a-Si0.78Ca0.22O1.187N0.396
functional: r²SCAN with HSE06's shift
remark: a learned potential made the glass
calculated band gap energy by the Tauc method: 5.58 eV
optical constant n at 633 nm: 1.684

a-Ge18Sb31Se51
functional: r2SCAN meta-GGA
remark: a learned potential made the glass
total dielectric constant (electronic + ionic): 21.5

a-Si51C28N15H6 (ρ = 2.191 g/cm³)
functional: r²SCAN+rVV10
remark: a learned potential made the glass
Young's modulus: 135 GPa
bond length averaged over all bonds: 1.933 Å
energy of formation: -0.0249 eV/atom
scalar pressure: -7.1 GPa

amorphous 75.8SiO2·24.2B2O3
functional: r²SCAN+rVV10
remark: a learned potential made the glass
material density: 2.114 g/cm3
Young's modulus: 46.7 GPa
mean coordination of the cations: 3.60
bond length averaged over all bonds: 1.537 Å
energy of formation: -2.82 eV/atom

a-Si0.8B0.2O1.178N0.481
functional: r2SCAN meta-GGA
remark: a learned potential made the glass
total dielectric constant (electronic + ionic): 4.75

a-Ge32Te35S33
functional: r²SCAN with HSE06's shift
remark: a learned potential made the glass; this method failed a lab check: Tauc gap, between like materials
calculated band gap energy by the Tauc method: 0.842 eV

amorphous 54HfO2·24SiO2·11TiO2·11ZrO2
functional: r²SCAN+rVV10
remark: a learned potential made the glass
material density: 6.768 g/cm3
Young's modulus: 124 GPa
mean coordination of the cations: 5.75
bond length averaged over all bonds: 2.015 Å
energy of formation: -3.46 eV/atom

amorphous 64.1SnO2·27.2ZnO·4.9In2O3·3.8Ga2O3
functional: r²SCAN+rVV10
remark: a learned potential made the glass
material density: 6.447 g/cm3
Young's modulus: 129 GPa
mean coordination of the cations: 5.47
bond length averaged over all bonds: 2.056 Å
energy of formation: -1.74 eV/atom

a-Al0.55Si0.3La0.15O1.081N0.38
functional: r2SCAN meta-GGA
remark: a learned potential made the glass
total dielectric constant (electronic + ionic): 11.0

a-Al0.79Hf0.21O0.689N0.611
functional: r2SCAN meta-GGA
remark: a learned potential made the glass
total dielectric constant (electronic + ionic): 12.2

a-Ga23Sb7Te70
functional: r²SCAN+rVV10
remark: a learned potential made the glass
material density: 5.525 g/cm3
Young's modulus: 24.6 GPa
mean coordination number: 2.88
bond length averaged over all bonds: 2.733 Å
energy of formation: -0.151 eV/atom

a-Ge10Si37Te53
functional: r²SCAN with HSE06's shift
remark: a learned potential made the glass; this method failed a lab check: Tauc gap, between like materials
calculated band gap energy by the Tauc method: 1.13 eV

amorphous 78SnO2·22Al2O3
functional: r²SCAN+rVV10
remark: a learned potential made the glass
material density: 5.604 g/cm3
Young's modulus: 134 GPa
mean coordination of the cations: 5.48
bond length averaged over all bonds: 1.989 Å
energy of formation: -2.20 eV/atom

amorphous Hf71Si29 oxide
functional: r2SCAN meta-GGA
remark: a learned potential made the glass
total dielectric constant (electronic + ionic): 13.4

amorphous La52Si30Al18 oxide
functional: r²SCAN+rVV10
remark: a learned potential made the glass
material density: 4.803 g/cm3
Young's modulus: 78.5 GPa
mean coordination of the cations: 5.70
bond length averaged over all bonds: 2.236 Å
energy of formation: -3.47 eV/atom

amorphous 85.2In2O3·14.8HfO2
functional: r2SCAN meta-GGA
remark: a learned potential made the glass
total dielectric constant (electronic + ionic): 17.1

amorphous Sn60Zn40 oxide
functional: r²SCAN+rVV10
remark: a learned potential made the glass
material density: 6.378 g/cm3
Young's modulus: 119 GPa
mean coordination of the cations: 5.36
bond length averaged over all bonds: 2.050 Å
energy of formation: -1.70 eV/atom

a-(In2O3)0.667(SnO2)0.333
functional: r²SCAN with HSE06's shift
remark: a learned potential made the glass
optical constant n at 633 nm: 2.142

amorphous 68.4ZrO2·21.7Nb2O5·9.9La2O3
functional: r²SCAN+rVV10
remark: a learned potential made the glass
material density: 5.326 g/cm3
Young's modulus: 103 GPa
mean coordination of the cations: 6.41
bond length averaged over all bonds: 2.156 Å
energy of formation: -3.41 eV/atom

amorphous Ta60Hf31Sc9 oxide
functional: r²SCAN+rVV10
remark: a learned potential made the glass
material density: 7.815 g/cm3
Young's modulus: 106 GPa
mean coordination of the cations: 5.90
bond length averaged over all bonds: 2.025 Å
energy of formation: -3.27 eV/atom

amorphous Al46Si24Hf19Zr11 oxide
functional: r2SCAN meta-GGA
remark: a learned potential made the glass
total dielectric constant (electronic + ionic): 11.2

a-Si0.83Mg0.17O1.354N0.318
functional: r²SCAN+rVV10
remark: a learned potential made the glass
material density: 2.552 g/cm3
Young's modulus: 98.9 GPa
mean coordination of the cations: 4.08
bond length averaged over all bonds: 1.725 Å
energy of formation: -2.54 eV/atom

Co83Zr17 metallic glass
functional: r2SCAN meta-GGA
remark: a learned potential made the glass
material density: 8.392 g/cm3
mean coordination number: 12.4
bond length averaged over all bonds: 2.623 Å
energy of formation: -0.0193 eV/atom

a-Si0.82B0.18O1.273N0.424
functional: r2SCAN meta-GGA
remark: a learned potential made the glass
total dielectric constant (electronic + ionic): 5.03